Computed values

According to r²SCAN+rVV10, B2H6 adsorbed on θ-TaN(0001), with a full layer of NH in the places of the next N (coverage 1.12 per nm², intact) (remark: an idealized termination) has a nearest nonbonded approach of adsorbate B to surface H of 2.50 angstrom and a largest-magnitude change in B-H bond length on adsorption (signed) of 0.004 angstrom.